DFT results

[PBEsol on HSE06 geometries] a-Al₂O₃ on a-SiO₂, O vacancy (charge 0; 1.2 Å into the amorphous Al2O3 from the interface; nearest its centre are Al at 1.6 Å, Al at 1.8 Å and Al at 2.1 Å) in a stack (remark: atoms' shifts narrowly missed their lab check; one small model of the interface): defect-induced Al 2p core-level binding-energy shift without final-state effects, for an individual atom 1.6 Å from the defect centre = -0.38 eV, defect-induced Al 2p core-level binding-energy shift without final-state effects, for an individual atom 1.8 Å from the defect centre = 0.04 eV, defect-induced Al 2p core-level binding-energy shift without final-state effects, for an individual atom 2.1 Å from the defect centre = 0.03 eV, defect-induced Al 2p core-level binding-energy shift without final-state effects, for an individual atom 2.4 Å from the defect centre = -0.07 eV, initial-state O 1s core-electron binding energy shift (ΔCEBE) induced by the defect on one atom lying 2.5 Å from its centre, the lower in value of 2 classes at that radius = 0.21 eV, defect-induced chemical shift of the oxygen 1s binding energy (initial state, one atom, higher-valued of 2 environments at 2.5 Å from the defect centre) = 0.29 eV
[PBEsol on HSE06 geometries] pseudomorphic Al0.25Ga0.75N on GaN(0001), interstitial H (charge -1; 0.3 Å into the Al0.25Ga0.75N from the interface at the N face (000-1) of GaN; nearest its centre are H at 0.0 Å, Al at 1.8 Å and Ga at 1.8 Å) in a stack (remark: atoms' shifts narrowly missed their lab check; one small model of the interface; the alloy is an ordered stand-in): defect-induced Al 2p core-level binding-energy shift without final-state effects, for an individual atom 1.8 Å from the defect centre = -0.53 eV, defect-induced Ga 2p BE shift without final-state effects (mean of 2 atoms 1.8 Å from the defect center) = -0.69 eV, mean defect-induced chemical shift of the nitrogen 1s binding energy (initial state, 2 atoms, lower-valued of 2 environments at 2.3 Å from the defect centre) = -0.71 eV, mean initial-state N 1s core-level shift (CLS) in binding energy due to the defect for 3 atoms at 2.3 Å from its centre (higher in value of 2 inequivalent sets there) = -0.47 eV, defect-induced N 1s core-level binding-energy shift without final-state effects, for an individual atom 2.4 Å from the defect centre = -0.71 eV, defect-induced Ga 2p BE shift without final-state effects (mean of 2 atoms 2.6 Å from the defect center) = -0.33 eV
[PBEsol on HSE06 geometries] a-Al₂O₃ on a-InGaZnO₄, O vacancy (charge 0; 2.0 Å into the amorphous Al2O3 from the interface; nearest its centre are In at 1.3 Å, Al at 1.9 Å and O at 2.8 Å) in a stack (remark: atoms' shifts narrowly missed their lab check; one small model of the interface; includes a wider rearrangement of the stack): defect-induced Al 2p core-level binding-energy shift without final-state effects, for an individual atom 3.3 Å from the defect centre = 0.27 eV, defect-induced Ga 2p core-level binding-energy shift without final-state effects, for an individual atom 3.5 Å from the defect centre = 0.14 eV, defect-induced O 1s core-level binding-energy shift without final-state effects, for an individual atom 3.9 Å from the defect centre = 0.16 eV
[PBEsol on HSE06 geometries] amorphous-Al₂O₃/bixbyite-In₂O₃(001) stack, O vacancy (charge +2; 1.2 Å into the amorphous Al2O3 from the interface; nearest its centre are O at 1.6 Å, Al at 2.1 Å and In at 2.5 Å) in a stack (remark: atoms' shifts narrowly missed their lab check; one small model of the interface): defect-induced Al 2p core-level binding-energy shift without final-state effects, for an individual atom 3.0 Å from the defect centre = 0.47 eV, defect-induced O 1s core-level binding-energy shift without final-state effects, for an individual atom 3.0 Å from the defect centre = 0.61 eV, initial-state O 1s core-electron binding energy shift (ΔCEBE) induced by the defect on one atom lying 3.2 Å from its centre, the lower in value of 2 classes at that radius = 0.57 eV, defect-induced chemical shift of the oxygen 1s binding energy (initial state, one atom, higher-valued of 2 environments at 3.2 Å from the defect centre) = 0.74 eV, defect-induced Al 2p core-level binding-energy shift without final-state effects, for an individual atom 3.3 Å from the defect centre = 0.61 eV, initial-state O 1s core-electron binding energy shift (ΔCEBE) induced by the defect on one atom lying 3.3 Å from its centre, the lower in value of 2 classes at that radius = 0.31 eV
[PBEsol on HSE06 geometries] Al2O3 on As-terminated In0.5Ga0.5As(001), As dangling bond (backed by one As, one Ga and one In) (charge -1; 1.0 Å into the In0.5Ga0.5As from the interface; nearest its centre are As at 0.0 Å, Ga at 2.5 Å and As at 2.5 Å) in a stack (remark: atoms' shifts narrowly missed their lab check; one small model of the interface; the alloy is an ordered stand-in): defect-induced Al 2p core-level binding-energy shift without final-state effects, for an individual atom 3.5 Å from the defect centre = -0.21 eV, defect-induced Al 2p core-level binding-energy shift without final-state effects, for an individual atom 3.6 Å from the defect centre = -0.02 eV, defect-induced As 3d core-level binding-energy shift without final-state effects, for an individual atom 3.8 Å from the defect centre = -0.25 eV, defect-induced O 1s core-level binding-energy shift without final-state effects, for an individual atom 3.9 Å from the defect centre = -0.29 eV, defect-induced O 1s core-level binding-energy shift without final-state effects, for an individual atom 4.0 Å from the defect centre = -0.20 eV, defect-induced Al 2p BE shift without final-state effects (mean of 2 atoms 4.1 Å from the defect center) = -0.22 eV
[PBEsol on HSE06 geometries] a-ZrO₂ on a-Al₂O₃, O vacancy (charge 0; 0.3 Å into the amorphous Al2O3 from the interface; nearest its centre are Al at 1.6 Å, Zr at 1.9 Å and Zr at 2.1 Å) in a stack (remark: atoms' shifts narrowly missed their lab check; one small model of the interface): defect-induced Al 2p core-level binding-energy shift without final-state effects, for an individual atom 1.6 Å from the defect centre = 0.08 eV, defect-induced Zr 3d core-level binding-energy shift without final-state effects, for an individual atom 1.9 Å from the defect centre = -0.17 eV, defect-induced Zr 3d core-level binding-energy shift without final-state effects, for an individual atom 2.1 Å from the defect centre = -0.32 eV, initial-state O 1s core-electron binding energy shift (ΔCEBE) induced by the defect on one atom lying 2.4 Å from its centre, the lower in value of 2 classes at that radius = 0.05 eV, defect-induced chemical shift of the oxygen 1s binding energy (initial state, one atom, higher-valued of 2 environments at 2.4 Å from the defect centre) = 0.46 eV, defect-induced O 1s core-level binding-energy shift without final-state effects, for an individual atom 2.5 Å from the defect centre = 0.32 eV
[PBEsol on HSE06 geometries] Al₂O₃/Al₀.₂₅Ga₀.₇₅N(0001) stack, O vacancy (charge +2; 0.8 Å into the amorphous Al2O3 from the interface at the Ga face (0001) of Al0.25Ga0.75N; nearest its centre are Al at 2.1 Å, O at 2.2 Å and Al at 2.2 Å) in a stack (remark: atoms' shifts narrowly missed their lab check; one small model of the interface; the glass has partly ordered): defect-induced Al 2p core-level binding-energy shift without final-state effects, for an individual atom 2.1 Å from the defect centre = 1.07 eV, defect-induced O 1s core-level binding-energy shift without final-state effects, for an individual atom 2.2 Å from the defect centre = 1.53 eV, defect-induced Al 2p core-level binding-energy shift without final-state effects, for an individual atom 2.2 Å from the defect centre = 0.90 eV, defect-induced Ga 2p core-level binding-energy shift without final-state effects, for an individual atom 2.2 Å from the defect centre = 1.71 eV, initial-state O 1s core-electron binding energy shift (ΔCEBE) induced by the defect on one atom lying 2.5 Å from its centre, the lower in value of 2 classes at that radius = 1.06 eV, defect-induced chemical shift of the oxygen 1s binding energy (initial state, one atom, higher-valued of 2 environments at 2.5 Å from the defect centre) = 1.18 eV
[PBEsol on r2SCAN geometries] amorphous Al2O3 between TiN(001) electrodes with 5.2 more O per nm², interstitial O (2.1 Å into the amorphous Al2O3 from the electrode's outer plane; nearest its centre are O at 0.0 Å, Al at 1.9 Å and Ti at 1.9 Å) in a stack (remark: atoms' shifts narrowly missed their lab check; one small model of the interface; the stack has a lower, rebuilt form; includes a wider rearrangement of the stack; atoms move off their sites): defect-induced Al 2p core-level binding-energy shift without final-state effects, for an individual atom 1.9 Å from the defect centre = 0.23 eV, defect-induced Ti 2p core-level binding-energy shift without final-state effects, for an individual atom 1.9 Å from the defect centre = -0.19 eV, defect-induced Ti 2p core-level binding-energy shift without final-state effects, for an individual atom 2.1 Å from the defect centre = 0.97 eV, defect-induced O 1s core-level binding-energy shift without final-state effects, for an individual atom 2.5 Å from the defect centre = -0.45 eV, defect-induced O 1s core-level binding-energy shift without final-state effects, for an individual atom 2.7 Å from the defect centre = -0.04 eV, defect-induced O 1s core-level binding-energy shift without final-state effects, for an individual atom 2.9 Å from the defect centre = 0.11 eV
[PBEsol on HSE06 geometries] a-Al₂O₃ on a-InGa₃Zn₂O₈, O vacancy (charge 0; 5.2 Å into the amorphous Al2O3 from the interface; nearest its centre are Al at 1.6 Å, Al at 2.0 Å and Al at 2.1 Å) in a stack (remark: atoms' shifts narrowly missed their lab check; one small model of the interface): defect-induced Al 2p core-level binding-energy shift without final-state effects, for an individual atom 1.6 Å from the defect centre = -0.18 eV, defect-induced Al 2p core-level binding-energy shift without final-state effects, for an individual atom 2.0 Å from the defect centre = -0.07 eV, initial-state Al 2p core-electron binding energy shift (ΔCEBE) induced by the defect on one atom lying 2.1 Å from its centre, the lower in value of 2 classes at that radius = 0.07 eV, defect-induced chemical shift of the aluminum 2p binding energy (initial state, one atom, higher-valued of 2 environments at 2.1 Å from the defect centre) = 0.16 eV, defect-induced O 1s core-level binding-energy shift without final-state effects, for an individual atom 2.4 Å from the defect centre = 0.35 eV, defect-induced O 1s core-level binding-energy shift without final-state effects, for an individual atom 2.5 Å from the defect centre = 0.25 eV
[PBEsol on r2SCAN geometries] Ti₃AlC(001)/amorphous HfO₂/Ti₃AlC(001), Al on Ti's site (in the electrode's outer plane; nearest its centre are Al at 0.0 Å, O at 1.9 Å and C at 2.1 Å) in a stack (remark: atoms' shifts narrowly missed their lab check; one small model of the interface; the stack's own moments are left out): defect-induced Al 2p core-level binding-energy shift without final-state effects, for an individual atom 3.1 Å from the defect centre = -0.06 eV, defect-induced Hf 4f core-level binding-energy shift without final-state effects, for an individual atom 3.3 Å from the defect centre = 0.06 eV, defect-induced O 1s core-level binding-energy shift without final-state effects, for an individual atom 3.5 Å from the defect centre = 0.00 eV, defect-induced O 1s core-level binding-energy shift without final-state effects, for an individual atom 3.6 Å from the defect centre = -0.09 eV, defect-induced Ti 2p core-level binding-energy shift without final-state effects, for an individual atom 3.7 Å from the defect centre = 0.00 eV, defect-induced Hf 4f core-level binding-energy shift without final-state effects, for an individual atom 3.7 Å from the defect centre = 0.04 eV
[PBEsol on HSE06 geometries] a-HfO₂ on a-Al₂O₃, O vacancy (charge +2; 1.0 Å into the amorphous Al2O3 from the interface; nearest its centre are Al at 1.6 Å, O at 1.6 Å and O at 2.1 Å) in a stack (remark: atoms' shifts narrowly missed their lab check; one small model of the interface; includes a wider rearrangement of the stack): defect-induced Al 2p core-level binding-energy shift without final-state effects, for an individual atom 3.4 Å from the defect centre = 0.17 eV, initial-state O 1s core-electron binding energy shift (ΔCEBE) induced by the defect on one atom lying 3.5 Å from its centre, the lower in value of 2 classes at that radius = -0.02 eV, defect-induced chemical shift of the oxygen 1s binding energy (initial state, one atom, higher-valued of 2 environments at 3.5 Å from the defect centre) = 0.16 eV, defect-induced Al 2p core-level binding-energy shift without final-state effects, for an individual atom 3.5 Å from the defect centre = -0.14 eV, defect-induced O 1s core-level binding-energy shift without final-state effects, for an individual atom 3.6 Å from the defect centre = 0.42 eV
[PBEsol on r2SCAN geometries] metal-insulator-metal stack (amorphous Al₂O₃, Mo(110) electrodes, O excess of 6.2 atoms/nm²), O vacancy (1.2 Å outside the electrode's outer plane; nearest its centre are Al at 1.6 Å, Mo at 1.9 Å and Mo at 2.0 Å) in a stack (remark: atoms' shifts narrowly missed their lab check; one small model of the interface; the stack has a lower, rebuilt form): defect-induced Al 2p core-level binding-energy shift without final-state effects, for an individual atom 3.4 Å from the defect centre = 0.04 eV, defect-induced Mo 3d core-level binding-energy shift without final-state effects, for an individual atom 3.5 Å from the defect centre = -0.04 eV, defect-induced O 1s core-level binding-energy shift without final-state effects, for an individual atom 3.6 Å from the defect centre = 0.05 eV, defect-induced Al 2p core-level binding-energy shift without final-state effects, for an individual atom 3.6 Å from the defect centre = 0.10 eV
[PBEsol on HSE06 geometries] (100)-oriented orthorhombic Hf₀.₅Zr₀.₅O₂ on amorphous Al₂O₃, interstitial H (charge -1; 2.3 Å into the amorphous Al2O3 from the interface; nearest its centre are H at 0.0 Å, Al at 1.7 Å and Al at 1.7 Å) in a stack (remark: atoms' shifts narrowly missed their lab check; one small model of the interface; the alloy is an ordered stand-in; includes a wider rearrangement of the stack; atoms move off their sites): initial-state Al 2p core-electron binding energy shift (ΔCEBE) induced by the defect on one atom lying 1.7 Å from its centre, the lower in value of 2 classes at that radius = -0.48 eV, defect-induced chemical shift of the aluminum 2p binding energy (initial state, one atom, higher-valued of 2 environments at 1.7 Å from the defect centre) = -0.29 eV, initial-state O 1s core-electron binding energy shift (ΔCEBE) induced by the defect on one atom lying 2.4 Å from its centre, the lower in value of 2 classes at that radius = -0.88 eV, defect-induced chemical shift of the oxygen 1s binding energy (initial state, one atom, higher-valued of 2 environments at 2.4 Å from the defect centre) = -0.15 eV, initial-state O 1s core-electron binding energy shift (ΔCEBE) induced by the defect on one atom lying 2.5 Å from its centre, the lower in value of 2 classes at that radius = -0.40 eV, defect-induced chemical shift of the oxygen 1s binding energy (initial state, one atom, higher-valued of 2 environments at 2.5 Å from the defect centre) = -0.33 eV